Computed values

Task: estimate the r2SCAN result for Sc3Cu4Zn2 (C2/m).
Answer: V/N 16 Å^3/atom

Task: estimate the r2SCAN result for Sc2RhZn3 (R-3m, #166).
Answer: mean Bader atomic volume of scandium 11.9 Å3, mean Bader atomic volume of rhodium 23.2 Å3 and mean Bader atomic volume of zinc 16.8 Å3

Q: What does r2SCAN+U give for Eu2CuGe4O12 (P-1, #2)?
A: The occupation n_4s per Ge atom is 0.5, the VBM-referenced center of mass of the occupied Ge 4s partial DOS is -7.61 eV, the occupation n_4p per Ge atom is 1.0, the VBM-referenced center of mass of the occupied Ge 4p partial DOS is -4.41 eV, the occupation n_2p per O atom is 5.0 and the VBM-referenced center of mass of the occupied O 2p partial DOS is -2.65 eV.

Task: estimate the r2SCAN result for BaBiO3 (Imma, #74).
Answer: reflectance at a wavelength of 450 nm 15 %, reflectance at a wavelength of 550 nm 10 %, reflectance at a wavelength of 633 nm 4 % and reflectance at a wavelength of 650 nm 3 %